Computed values

Hf3B4O12 in I432 by r2SCAN meta-GGA => electronic permittivity by r2SCAN 3.77
ScCo3C in Pm-3m by r2SCAN meta-GGA => formation energy -0.17 eV per atom
HfBi2O4Se in P4/mmm by r²SCAN+rVV10 => formation energy -2.08 eV per atom
Al2Fe3CoO8 in Imm2, start: HSE06 by spin-polarised G0W0@HSE06 => margin from the conduction edge up to the lowest empty d level by G0W0 from HSE06 0.00 eV
Ta5Ge3B in P63/mcm, spin-unpolarized by DFT (PBE) => formation energy -0.45 eV per atom
Co2Na2Si2O7 in C2 by r2SCAN meta-GGA => formation energy -2.20 eV per atom
SmLiS2 in P63mc by perturbation theory for the Raman spectrum (PBEsol, on vdW-DF-cx's modes) => scattering efficiency of the strongest Raman line above 50 cm⁻¹ 863.4 10⁻⁹ per cm and steradian, scattering efficiency of all the Raman lines above 50 cm⁻¹, longitudinal ones aside 1427.6 10⁻⁹ per cm and steradian, share of the strongest Raman line in the spectrum's area 60 %
MnNaP in P4/nmm by DFT (PBE) => net magnetic moment 0.00 μB per atom
NiMg3YSi in Cmcm by DFT (PBE) => volume 19.8 Å³ per atom
BaLuO2Cl in Pnma by r2SCAN meta-GGA => formation energy -3.21 eV per atom
ordered Sr0.25Ca0.75S in C2/m by HSEsol => volume 23.5 Å³ per atom
Al3AsP2 in Cmc21 by derived from G0W0 with the Wannier-Mott model (from r²SCAN) => theoretical mismatch between the optical gap and 3.9 eV 1.01 eV
SiH2Br2 in Fdd2 by HSE06 hybrid DFT => theoretical band gap 5.84 eV
Fe3CuO6 in R3 by r²SCAN+U => net magnetic moment 0.30 μB per atom
MoMgLaKO6 in P21/m by r2SCAN meta-GGA => formation energy -2.81 eV per atom
CsReF4 in I4/mcm by a study of an altermagnet's splitting in HSE06 (with r²SCAN+rVV10's k-mesh correction) => mean altermagnetic splitting in HSE06 0.016 eV
CrCuOCl2 in C2/c by DFT (PBE) => net magnetic moment 0.60 μB per atom
IrTaB in Pmma by DFT (PBE) => net magnetic moment 0.00 μB per atom
L21 SnZrPd2 by DFT (PBE) => net magnetic moment 0.00 μB per atom
Os4W3Ta2 in I4/mmm by r2SCAN meta-GGA => net magnetic moment 0.00 μB per atom
Zn3Fe in I4/mmm by r2SCAN meta-GGA => density 7.90 g/cm³, cohesive energy 2.23 eV/atom, states at Fermi level 0.518 per eV per atom
Ga6Cu2Co in Immm by r2SCAN meta-GGA => density 7.23 g/cm³, energy above competing phases 28 meV/atom, cohesive energy 3.40 eV/atom, states at Fermi level 0.36 per eV per atom
SnFe2U2 in P4/mbm, spin-unpolarized by r2SCAN meta-GGA => bulk modulus 164 GPa
Ag6Mo10O33 in P-1 by r²SCAN+rVV10 => net magnetic moment 0.00 μB per atom